According to rev-vdW-DF2 with HSE06 band edges, interstitial K in MgAl2O4 spinel in Fd-3m (with the pure elements as reservoirs) (remark: a lower state may be missing; not checked against measurements) has a formation energy with Fermi level in mid gap of 5.63 eV and a most stable charge with Fermi level in mid gap of 1 e.

At the rev-vdW-DF2 level, substitutional Rh at a site 4.6 Å below the W(100) surface shows a height of Rh above the clean surface's top atoms of -4.68 Å, a displacement of Rh from the lattice site of 0.03 Å, a distance from Rh to the nearest W of 2.75 Å, a Bader charge of Rh of -0.78 e and a largest displacement of a host atom of 0.06 Å.

According to r²SCAN molecular dynamics, the recoil ejection of HfCl from the surface of hydroxylated monoclinic HfO2(-111), with 2.3 terminal OH and 2.3 bridging OH per nm², then modified (OH replaced by Cl: 3.1 per nm²) (kick along the outward normal to the group HfCl as a whole with ligands that it shared with its neighbours, which has 6 Hf-O, 1 Hf-Cl and 1 Cl-Hf bonds to the surface and whose Hf lies 2.51 Å below the highest atom, 1.31 nm² cell at 0 K) (remark: not checked against measurements; the fragment may still share charge with the slab where its flight was stopped; it passes close to another atom; the threshold for a recoil of one of its atoms alone could be quite different) has a threshold recoil energy (at which the Hf leaves as HfCl2O2) of 23.5 eV.

At the HSE06 on r²SCAN+rVV10 geometries level, w-Zn0.67Mg0.33O with 8.33% Sc and 4.17% compensating vacancies on the cation sublattice (σ = 0, Zn26Mg16Sc4O48 SQS (one configuration), homogeneous P reversal, wurtzite → h-BN-like → inverted wurtzite) (remark: not checked against measurements) shows a switching barrier of 16.6 meV per formula unit.

At the r²SCAN level, a Zn atom (bonded to 4 O; 2.55 Å from the defect) at interstitial H (charge +1; as a hydroxyl; nearest metals Zn at 2.2 Å, Ga at 2.5 Å, Zn at 2.5 Å, Zn at 2.9 Å and Ga at 3.0 Å) in amorphous Ga-Zn oxide (Ga:Zn = 1:2) (remark: such values missed their lab check; a learned potential made the glass) shows a quadrupole coupling C_Q of ⁶⁷Zn of 22.1 MHz and a field-gradient asymmetry η of 0.88.

At the transition-state theory on r²SCAN+rVV10 level, the etch step HCl(g) → Cl (on 1 Ti) + H (on 1 O), with the surface's Ti-F formed (HCl splitting its H-Cl bond, starting over Ti and O) on anatase TiO2(001) fluorinated with 4.7 terminal F nm⁻² (1.28 nm² slab cell) (remark: not checked against measurements) shows a log10 of the rate of crossing the barrier in s⁻¹ (from the gas at 1 Torr, per free site, 250 °C) of 4.2, a log10 of the rate of crossing the barrier in s⁻¹ (from the gas at 1 Torr, per free site, 600 °C) of 3.9, a log10 of the rate constant of crossing the barrier in s⁻¹ (from the adsorbed state, 25 °C) of 10.8, a log10 of the rate constant of crossing the barrier in s⁻¹ (from the adsorbed state, 250 °C) of 11.7 and a log10 of the rate constant of crossing the barrier in s⁻¹ (from the adsorbed state, 600 °C) of 12.1.

At the ωB97X-D3(BJ) level, the initial complex formed between RuF5 and H2O2 in the gas phase before protolytic cleavage to Ru(OOH)F4 and HF (spin quartet) shows an entropy at 298 K and 1 bar relative to the separated reactants of -144.9 J/(mol K), a F-H distance (additional bond between the two reactants) of 1.54 Å, a F-H Mayer bond order (additional bond between the two reactants) of 0.13, a total Hirshfeld charge on the first reactant's atoms of -0.29 e and a net spin population on the first reactant's atoms of 1.99.

According to one-shot HSE06 on r²SCAN+rVV10 orbitals and geometries, a free-standing (100) film of 6 cation layers cut from polar orthorhombic (Pca21) ZrO2 (polar axis c, 1×2 cell, bare, doped with 2 Lu for Zr and 1 O vacancy per 51 Å² cell, dopants in the outermost cation layer) (remark: not checked against measurements; the doped film is only metastable) has a solution energy (taking up bixbyite Lu2O3 and giving off monoclinic ZrO2) of 0.285 eV per Lu.